Computed values

amorphous In-Ga-Zn-O (In:Ga:Zn = 2:1:1), In atom (bonded to 6 O; to 5 O without the defect; 3.63 Å from the defect) at an O vacancy holding one H (charge +1; as H on metal; the missing O was bonded to 1 In, 1 Ga and 1 Zn; nearest metals Ga at 1.7 Å, Zn at 2.1 Å, In at 2.1 Å, In at 3.6 Å and In at 3.8 Å) | r²SCAN (remark: not checked against measurements; a learned potential made the glass; without the cell's charged background, about 0.2 eV higher per unit of positive charge; with the core hole its sign may differ) | ΔEB(In 1s, initial state) with respect to the pristine-film In average 0.05 eV | initial-state chemical shift of the In 1s XPS binding energy from the same atom's defect-free value 0.19 eV
Ta(NMe2)5 adsorbed on bare Cu(111), coverage 0.67 per nm², intact | r²SCAN+rVV10 (remark: this method missed its lab check) | adsorption energy (negative if bound) -1.24 eV